DFT results

- Ti2Ru5AlB2 (P4/mbm, #127): r²SCAN C11 420 GPa, C12 190 GPa, C13 151 GPa, C33 485 GPa, C44 136 GPa, C66 137 GPa
- CBrF3 (P21/c): r²SCAN+rVV10 C44 3.8 GPa, C55 3.3 GPa, C66 6.2 GPa, C15 -0.1 GPa, C25 -0.9 GPa, C35 0.0 GPa
- scheelite-type KReO4: r²SCAN C11 40.4 GPa, C12 18.5 GPa, C13 17.5 GPa, C33 41.4 GPa, C44 15.8 GPa, C66 16.4 GPa
- La4Ti3O12 (P-1, #2): r²SCAN C45 -0.9 GPa, C46 -6.6 GPa, C56 1.6 GPa